Calculated properties

Within optB88-vdW, TlCuSe in P4/nmm (remark: doubtful: it relaxed to a cell whose proportions differ from the given one's by over 8%) is found to have a formation enthalpy of -0.2 eV atom⁻¹. In experiments on TlCuSe (P4/nmm), the formation enthalpy is -80.5 kJ/mol, or -0.278 eV/atom (298 K, EMF). HgZn5Se3Te3 in P3m1, No. 156 was studied in DFT (PBEsol), where its mean atomic volume equals 26 Å^3/atom. Within r2SCAN meta-GGA, TiMo in Fd-3m (remark: doubtful) is found to have an average electron speed at the Fermi level of 3.950 10⁵ m/s. Mg3Y2Co2 in C2/m (+3% biaxial strain in the (010) plane) was studied in r2SCAN meta-GGA, where its mean atomic volume equals 21 Å^3/atom. Within HSE06 hybrid DFT, BiPTe2S4 in P1, No. 1 is found to have a calculated minimum vertical band gap of 1.802 eV. Within rVV10, C14H8AuP6O2 in P-1, No. 2 (P = 3 GPa) is found to have a mean atomic volume of 11 Å^3/atom. NiAg9Ta2 in P4/mmm, No. 123 was studied in SevenNet-0 (machine-learned potential) (remark: doubtful: it relaxed to a cell whose proportions differ from the given one's by over 8%), where its formation enthalpy equals 0.3 eV atom⁻¹. Within r2SCAN+rVV10, Co2Te in Cmcm, No. 63 is found to have a net magnetic moment μ of 1.0 Bohr magnetons per atom.